DFT results

## conversion 2 ZnCl2 (solid) → Zn2Cl4 (gas), framework structure, space group P21/c, 12 formula units per primitive cell
r2SCAN-D4//rev-vdW-DF2 results
remark: the same calculation in rev-vdW-DF2 missed its lab check on differences between like compounds
energy of sublimation in the static-lattice approximation: 204.4 kJ/mol
latent heat of sublimation at 298 K: 199.5 kJ/mol

## sublimation Al3(NMe2)3H6(s) → Al3(NMe2)3H6(g), molecular crystal, space group P21/c, 4 formula units per primitive cell
r2SCAN+rVV10//rev-vdW-DF2 results
remark: the same calculation in rev-vdW-DF2 missed its lab check on differences between like compounds
energy of sublimation in the static-lattice approximation: 101.8 kJ/mol
latent heat of sublimation at 298 K: 98.1 kJ/mol